An O atom (bonded to 2 Zn at 1.97 to 2.04 Å and 1 In at 2.05 Å; 2.8 Å from the defect's centre; 5.5 Å into the amorphous InGaZn4O7 from the interface) at an O vacancy (charge +2; 5.5 Å into the amorphous InGaZn4O7 from the interface) in a stack of amorphous HfO₂ film on amorphous InGaZn₄O₇ was studied in HSE06 (remark: one small model of the interface; includes a wider rearrangement of the stack), where its ground-state IAO charge of O equals -1.15 e.

Within HSE06, an O atom (bonded to 1 Ga at 1.93 Å, 1 Zn at 2.07 Å and 2 In at 2.14 to 2.31 Å; 3.2 Å from the defect's centre; 3.2 Å into the amorphous InGaZnO4 from the interface) at an O vacancy with added Cl (charge +1; 6.4 Å into the amorphous InGaZnO4 from the interface) in a stack of amorphous InGaZnO₄ capped with amorphous SiO₂ (model no. 2) (remark: one small model of the interface; includes a wider rearrangement of the stack) is found to have a ground-state IAO charge of O of -0.91 e.